orthorhombic InGa₄As₅ (No. 44), (100) face, 8.3 Å slab
functional: SevenNet-l3i5 (machine-learned potential)
γ_surf: 0.50 J m-2

In2O3 (Pbcn), neutral O vacancy (site 1 of 2), 40-atom cell, O-rich
functional: DFT-PBEsol
E_f: 3.73 eV

hexagonal Ga₂ScN₃ (No. 186), cadmium at the gallium position (CdGa) (site 1 of 2), x_Cd = 25%
functional: revPBE
remark: doubtful: a missing or small moment may come from starting with too little spin, or none
cell spin magnetic moment: 0.000 μB
maximum spin magnetic moment on a single atom: 0.000 μB

Ge3C2 (Cm)
functional: DFT (LDA)
theoretical bandgap: 0.00 eV

orthorhombic Pd₂InAs (No. 31), (100) face, 7.1 Å slab
functional: DFT-r2SCAN
electronic DOS in a window of about ±0.2 eV centered on the Fermi energy: 0.427 states/eV per atom

orthorhombic Nb₂VSi₆ (No. 21)
functional: r²SCAN+SOC
electronic DOS in a window of about ±0.4 eV centered on the Fermi energy: 0.347 states/eV per atom

wurtzite GaN (P63mc), (10-10) surface, 8.3 Å film
functional: DFT-r2SCAN
ionization potential: 5.87 eV
lab value: GaN (P63mc): ionisation energy 7.5 eV (p-type; sum of electron affinity and band gap)

monoclinic HZO (HfZrO₄) (No. 12), ultrathin sheet, layer count 1
functional: PBE+D3(BJ)
remark: doubtful
hole effective mass m_h* harmonically averaged over directions: 1.739 mₑ

tetragonal Mg₂SeS (No. 123)
functional: DFT-PBE
ω_max(Γ) of the simulation cell: 249.3 cm-1
mixing enthalpy with respect to Fm3̄m MgS and Fm3̄m MgSe: 21.97 meV per atom

tetragonal SrMgInAg (No. 139)
functional: DFT-PBEsol
remark: doubtful: the cell and its end members may not have kept one structure
mixing enthalpy with respect to P4/mmm SrMg₂Ag and P4/mmm SrIn₂Ag: -29.89 meV per atom

hexagonal CdZnPF (No. 187), (112̄0) face, 4.0 Å slab
functional: DFT (LDA)
E_vac − E_CBM: 4.25 eV

orthorhombic YbZrSi₂ (No. 38)
functional: MACE-MPA-0 (machine-learned potential)
incompressibility: 91 GPa